First-principles data

At the LDA on r2SCAN+rVV10 geometries level, a shorted capacitor of monoclinic (P21/c) ZrO2 (001) between W(110) electrodes (8 cation planes thick, clamped to the polar phase's lattice, twofold axis a along the polar phase's long axis, bcc W strained to fit the film, abrupt single-domain model) (remark: not checked against measurements) shows a change in the capacitor's total energy on going from the polar film to this phase of -9 meV per formula unit and a part of the energy relative to the polar capacitor that comes from the two interfaces and the field of 0.27 J/m².